Simulation summary

Compound; Space group; System; Theory; Remark; Result
PbSiGe2; Amm2; ε_[100] = +0.8%, uniaxial; r²SCAN; -; "cell length a 4.177 Å; lattice parameter b 8.406 Å; length of lattice vector c 11.94 Å; ρ 6.028 g/cc; mean nearest-neighbour (NN) spacing 2.493 Å; shortest bond length from Si to its first coordination sphere 2.403 Å"
L12 CrPd3; -; -; GGA-PBEsol; -; "cell length a 3.845 Å; ρ 10.85 g/cc; mean nearest-neighbour (NN) spacing 2.719 Å"
IrCr2SbO8; Cmmm; ε_[001] = +0.75%, uniaxial; r²SCAN; doubtful; "cell length a 6.356 Å; lattice parameter b 6.436 Å; length of lattice vector c 6.187 Å; ρ 7.165 g/cc; mean nearest-neighbour (NN) spacing 1.955 Å; shortest bond length from Cr to its first coordination sphere 1.954 Å"
C10H4N2S2; P-1; external pressure of 2 GPa; r2SCAN+D3(BJ); -; "cell length a 3.571 Å; lattice parameter b 7.266 Å; length of lattice vector c 7.789 Å; ρ 1.804 g/cc; mean nearest-neighbour (NN) spacing 1.236 Å; shortest bond length from H to its first coordination sphere 1.078 Å"
NbMoSiC3; P3m1; P3m1 ordering, 14% unlike pairs; r²SCAN; -; "cell length a 3.319 Å; length of lattice vector c 15.74 Å; ρ 5.593 g/cc; mean nearest-neighbour (NN) spacing 1.976 Å"
C6F8O4; P-1; -1.5% uniaxial strain along [100]; HSE06+D3; -; "cell length a 4.415 Å; lattice parameter b 5.366 Å; length of lattice vector c 9.924 Å; ρ 2.158 g/cc; mean nearest-neighbour (NN) spacing 1.301 Å; shortest bond length from O to its first coordination sphere 1.195 Å"
Hf3C2N; P-3m1; -; GGA-PBEsol; -; "cell length a 3.234 Å; length of lattice vector c 7.914 Å; ρ 13.29 g/cc; mean nearest-neighbour (NN) spacing 2.267 Å"
barium aluminum oxide (Ba2Al2O5); P4/mmm; external pressure of 10 GPa; HSE; -; "cell length a 3.754 Å; length of lattice vector c 7.942 Å; ρ 6.063 g/cc; mean nearest-neighbour (NN) spacing 2.029 Å; shortest bond length from Ba to its first coordination sphere 2.640 Å; distance from barium to the furthest atom in its first coordination sphere 2.827 Å"